Crystal	Symmetry	System	Method	Remark	Result
isolated K⁰–Co⁰ atom pair	-	ΔE = E_pair − ΣE_atom, lowest electronic state identified	scalar-relativistic MP2	not checked against measurements	interatomic potential energy U(r) at r = 1.1 Å 36.18 eV; interatomic potential energy U(r) at r = 1.8 Å 1.041 eV; interatomic potential energy U(r) at r = 2 Å 0.577 eV; interatomic potential energy U(r) at r = 2.2 Å -0.183 eV; interatomic potential energy U(r) at r = 2.4 Å -0.657 eV
CHC* dissociation into CH* and C* on the Si-terminated IrSi(011) surface (lattice parameters b < a < c)	-	-	rev-vdW-DF2	not checked against measurements	reaction energy for separately adsorbed reactants and products 1.54 eV
(2×2) oxygen-covered Ru(0001) surface (¼ ML in threefold hcp sites)	-	tricarbonyl(2,3-dimethylbutadiene)ruthenium adsorbed, slab cell with a surface area of 1.01 nm²	transition-state theory on r2SCAN+rVV10	not checked against measurements	Arrhenius activation energy E_a,des for desorption of the intact molecule, T = 250 °C 3.70 eV; log10 of the pre-exponential factor for molecular desorption in s⁻¹ at 250 °C 21.8; 150 °C rate constant for desorption as the intact molecule, as log10(k/s⁻¹) -22.3; 250 °C rate constant for desorption as the intact molecule, as log10(k/s⁻¹) -13.9; 350 °C rate constant for desorption as the intact molecule, as log10(k/s⁻¹) -8.2; 450 °C rate constant for desorption as the intact molecule, as log10(k/s⁻¹) -4.1
polar orthorhombic (Pca21) ZrO2 with Cr on 18.8% of the cation sites and compensating vacancies on 4.69% of the O sites	-	stress-free, one quasi-random Zr26Cr6O61 cell	r²SCAN	the polar phase is strongly distorted; linear only in small fields	one third of the trace of the static dielectric tensor at fixed strain 27.0; ε_aa(0) at fixed strain, a being the long axis 21.9; ε_22^S (static) 25.9; static dielectric constant along the polar c axis at fixed strain 33.2
antipolar orthorhombic (Pbca) HfO2 with Ti on 12.5% of the cation sites	-	stress-free, one quasi-random Hf28Ti4O64 cell	PBEsol	not checked against measurements	min(a_pc, b_pc, c_pc) 4.952 Å; middle pseudocubic lattice parameter 5.017 Å; largest pseudocubic lattice parameter 5.186 Å
model 3 of the polar SiO₂/4H-SiC interfaces	-	model's 78 Si atoms bonded to four C in the 4H-SiC in a stack	PBEsol on HSE06 geometries	atoms' shifts narrowly missed their lab check; one small model of the interface; the frozen core made Si's shifts 12% too large in test molecules	mean initial-state Si 2p binding-energy shift (relative to the mean line inside the 4H-SiC) -0.02 eV; lowest initial-state Si 2p binding-energy shift (relative to the mean line inside the 4H-SiC) -0.40 eV; highest initial-state Si 2p binding-energy shift (relative to the mean line inside the 4H-SiC) 0.20 eV
amorphous In-Ga oxide (In:Ga = 2:1)	-	O atom (bonded to 3 In and 1 Ga; 3.28 Å from the defect) at interstitial H (charge -1; as a hydroxyl; nearest metals Ga at 2.4 Å, In at 2.5 Å, Ga at 2.6 Å, In at 2.6 Å and In at 2.7 Å)	r²SCAN	such values missed their lab check; a learned potential made the glass; metals trap two of the electrons, and in HSE06 such forms are almost never as stable as charge +1	oxygen-17 quadrupolar coupling C_Q -3.80 MHz; EFG tensor asymmetry 0.74
bare α-Al₂O₃(0001) slab	-	ordered monolayer of the carboxylic acid C12H22O2 (R-COOH → RCOO* + H*, R = undec-10-enyl, H* on a surface anion), 5.11 molecules per square nanometre, with 1 in the computational cell	rev-vdW-DF2	this kind of calculation missed its lab check; such tilts were far too large	tail-group tilt (from surface normal) 28 deg
gaseous MoHCp(CO)3	-	-	PBE0-D3(BJ)	-	distance from the Mo centre to the nearest C ligand atom 1.968 Å; longest Mo–C distance, centre to ligand 2.378 Å; Mo-H coordination bond length, from central Mo to ligand H 1.70 Å; partial charge on the central Mo from intrinsic atomic orbitals 0.47 e; net Bader charge on the Mo center 1.33 e
clean Si(001)-2×1, with one Ge atom just under the site	-	reaction Si2H6(g) → Si2H5* + H* (dissociative adsorption) at the two atoms of one dimer (bare Si and bare Si), 2.36 nm² cell	RPBE//r2SCAN+rVV10	not checked against measurements	E_ads of the unreacted molecule (negative = bound) 0.14 eV; reaction energy relative to the separated reactants -1.61 eV
wurtzite ZnO	P63mc	Ga on Zn's site next to a vacancy of Zn, charge 0, spin 1/2, about C1 symmetry, nucleus: Zn with 4 O at 1.92 to 2.01 Å, 2.01 Å from the atom with the most spin	PBEsol on HSE06 geometries	the isotropic part lacks core polarization	isotropic hyperfine coupling constant of ⁶⁷Zn -13.0 MHz; b(⁶⁷Zn) (hyperfine convention A∥ = a + 2b) 2.74 MHz
amorphous SiO₂ with 4.1 OH per 100 Å² of surface	-	reaction O-[C4H12NSi]* + Ti(NMe2)4 → O-Ti(NMe2)3* + [C4H12NSi]NMe2 (Ti(NMe2)4 = tetrakis(dimethylamido)titanium) at a full inhibitor layer of bis(dimethylamino)dimethylsilane (bound by SiMe2(NMe2)2 + H* → SiC4H12N* + C2H7N; 2.1 per nm²), 1.45 nm² surface unit cell, gas-phase pressure of 10 Pa	transition-state theory on ωB97M-V//r2SCAN+rVV10	not checked against measurements; an unconfirmed saddle; one patch of a glass that a learned potential made; the slab has a lower form; with estimated vibrations	log10(r_net / s⁻¹) per site at 150 °C, competing reactions neglected -20.9; log10(r_net / s⁻¹) per site at 250 °C, competing reactions neglected -17.7; log10(r_net / s⁻¹) per site at 350 °C, competing reactions neglected -15.4